According to HSE06 (relaxed in HSE06) + transition-state theory with r2SCAN prefactors, interstitial H in amorphous In-Sn-Zn-O with an In:Sn:Zn atomic ratio of 1:1:1 (model 4 (150 atoms/cell)) (remark: a learned potential made the glass; the activation energy is too high, to judge by measurements on In-Ga-Zn oxides) has a log10 of the defect's diffusivity in cm²/s (charge +1, at 100 °C) of -18.8, a log10 of the defect's diffusivity in cm²/s (charge +1, at 200 °C) of -15.1, a log10 of the defect's diffusivity in cm²/s (charge +1, at 300 °C) of -12.6 and a log10 of the defect's diffusivity in cm²/s (charge +1, at 400 °C) of -10.9.
At the HSE06 (relaxed in HSE06) + transition-state theory with r2SCAN prefactors level, interstitial H in amorphous In-W-Zn-O with an In:W:Zn atomic ratio of 3:1:2 (model 2 (155 atoms/cell)) (remark: a learned potential made the glass; the activation energy is too high, to judge by measurements on In-Ga-Zn oxides) shows a log10 of the defect's diffusivity in cm²/s (charge +1, at 100 °C) of -15.7, a log10 of the defect's diffusivity in cm²/s (charge +1, at 200 °C) of -12.8, a log10 of the defect's diffusivity in cm²/s (charge +1, at 300 °C) of -10.9 and a log10 of the defect's diffusivity in cm²/s (charge +1, at 400 °C) of -9.6.
According to DD-PBE0 + transition-state theory with r2SCAN prefactors, V_O defect in amorphous In-Zn oxide, In/Zn = 1/2 (model 5 (156 atoms/cell)) (remark: a learned potential made the glass; not checked against measurements; corrected for the glass's own relaxation) has a log10 of the defect's diffusivity in cm²/s (at 200 °C, Fermi level at the conduction band minimum, with trapping at charge 0) of -15.7 and a log10 of the defect's diffusivity in cm²/s (at 400 °C, Fermi level at the conduction band minimum, with trapping at charge 0) of -11.0.
At the DD-PBE0 + transition-state theory with r2SCAN prefactors level, H interstitial in amorphous In-Ga-O (In:Ga = 1:2) (model 2 (180 atoms/cell)) (remark: a learned potential made the glass; the activation energy is too high, to judge by measurements) shows a log10 of the defect's diffusivity in cm²/s (at 100 °C, Fermi level at the conduction band minimum, with trapping at charge -1) of -19.7, a log10 of the defect's diffusivity in cm²/s (at 200 °C, Fermi level at the conduction band minimum, with trapping at charge -1) of -15.7, a log10 of the defect's diffusivity in cm²/s (at 300 °C, Fermi level at the conduction band minimum, with trapping at charge -1) of -13.1 and a log10 of the defect's diffusivity in cm²/s (at 400 °C, Fermi level at the conduction band minimum, with trapping at charge -1) of -11.3.
According to HSE06 (relaxed in HSE06) + transition-state theory with r2SCAN prefactors, interstitial H in amorphous In-Ga-Mg-O with an In:Ga:Mg atomic ratio of 1:1:1 (sample average) (remark: a learned potential made the glass; the activation energy is too high, to judge by measurements on In-Ga-Zn oxides) has a log10 of the defect's diffusivity in cm²/s (charge +1, at 100 °C) of -19.8, a log10 of the defect's diffusivity in cm²/s (charge +1, at 200 °C) of -15.8, a log10 of the defect's diffusivity in cm²/s (charge +1, at 300 °C) of -13.2 and a log10 of the defect's diffusivity in cm²/s (charge +1, at 400 °C) of -11.4.
According to r2SCAN + transition-state theory, interstitial H in amorphous In-Ga-Sn-O with an In:Ga:Sn atomic ratio of 4:1:1 (sample average) (remark: a learned potential made the glass; the activation energy is too high, to judge by measurements on In-Ga-Zn oxides) has a log10 of the defect's diffusivity in cm²/s (charge +1, at 100 °C) of -19.0, a log10 of the defect's diffusivity in cm²/s (charge +1, at 200 °C) of -15.4, a log10 of the defect's diffusivity in cm²/s (charge +1, at 300 °C) of -13.0 and a log10 of the defect's diffusivity in cm²/s (charge +1, at 400 °C) of -11.3.
According to HSE06 + transition-state theory with r2SCAN prefactors, hydrogen interstitial (H_i) in amorphous Ga2O3 (model 5 (180 atoms/cell)) (remark: a learned potential made the glass; the activation energy is too high, to judge by measurements) has a log10 of the defect's diffusivity in cm²/s (at 100 °C, Fermi level at the conduction band minimum, with trapping at charge -1) of -23.8, a log10 of the defect's diffusivity in cm²/s (at 200 °C, Fermi level at the conduction band minimum, with trapping at charge -1) of -18.9, a log10 of the defect's diffusivity in cm²/s (at 300 °C, Fermi level at the conduction band minimum, with trapping at charge -1) of -15.7 and a log10 of the defect's diffusivity in cm²/s (at 400 °C, Fermi level at the conduction band minimum, with trapping at charge -1) of -13.5.
At the DD-PBE0 + transition-state theory with r2SCAN prefactors level, H interstitial in amorphous Ga-Zn-O (Ga:Zn = 1:1) (model 5 (162 atoms/cell)) (remark: a learned potential made the glass; the activation energy is too high, to judge by measurements) shows a log10 of the defect's diffusivity in cm²/s (charge +1, at 100 °C) of -15.2, a log10 of the defect's diffusivity in cm²/s (charge +1, at 200 °C) of -12.4 and a log10 of the defect's diffusivity in cm²/s (charge +1, at 300 °C) of -10.6.
At the HISS + transition-state theory with r2SCAN prefactors level, V_O in amorphous In-Ga-Zn-O (In:Ga:Zn = 3:1:1 at. ratio) (model 4 (168 atoms/cell)) (remark: a learned potential made the glass; not checked against measurements) shows a log10 of the defect's diffusivity in cm²/s (at 100 °C, Fermi level at the conduction band minimum, with trapping at charge 0) of -19.9, a log10 of the defect's diffusivity in cm²/s (at 200 °C, Fermi level at the conduction band minimum, with trapping at charge 0) of -15.7, a log10 of the defect's diffusivity in cm²/s (at 300 °C, Fermi level at the conduction band minimum, with trapping at charge 0) of -13.0 and a log10 of the defect's diffusivity in cm²/s (at 400 °C, Fermi level at the conduction band minimum, with trapping at charge 0) of -11.1.
At the HSE06 + transition-state theory with r2SCAN prefactors level, H interstitial in amorphous In-Zn-O (In:Zn = 1:3) (model 7 (153 atoms/cell)) (remark: a learned potential made the glass; the activation energy is too high, to judge by measurements) shows a log10 of the defect's diffusivity in cm²/s (charge +1, at 100 °C) of -17.5.
According to DD-PBE0 + transition-state theory with r2SCAN prefactors, H interstitial in amorphous Sn-Zn-O (Sn:Zn = 1:2) (model 2 (154 atoms/cell)) (remark: a learned potential made the glass; the activation energy is too high, to judge by measurements on In-Ga-Zn oxides) has a log10 of the defect's diffusivity in cm²/s (charge +1, at 100 °C) of -16.7, a log10 of the defect's diffusivity in cm²/s (charge +1, at 200 °C) of -13.1, a log10 of the defect's diffusivity in cm²/s (charge +1, at 300 °C) of -10.8 and a log10 of the defect's diffusivity in cm²/s (charge +1, at 400 °C) of -9.3.